Simulation summary

| Formula | Space group | System | Method | Remark | Result |
|---|---|---|---|---|---|
| Ba2SrWO6 | C2/m | under biaxial strain of +2.25% in the (010) plane, other dimensions fixed | r2SCAN0 | - | theoretical E_g 5.29 eV |
| YIn2Ga2N5 | Immm | - | HSE06 | - | theoretical E_g 1.63 eV |
| LuZnGe | P63/mmc | - | SevenNet-l3i5 (machine-learned potential) | - | V/N 19.4 Å³/atom |
| Ba3SrRh2O9 | P-3m1 | - | PBEsol | - | theoretical E_g 0.00 eV |
| Co7LiCu4 | Pmm2 | - | HSE06 | doubtful: it includes the strain energy of another functional's geometry | heat of formation 0.05 eV per atom |
| C6H14N4O4Te2 | P-1 | at 2 GPa | r2SCAN+D3(BJ) | without LO-TO splitting | ω_max(Γ) 3533 cm^-1 |
| FrCsNaSb | P-3m1 | - | TASK | - | theoretical E_g 2.02 eV |
| C3H5N9 | P-1 | at 1.5 GPa | HSE06+D3(BJ) | - | theoretical direct gap E_g,dir 4.541 eV |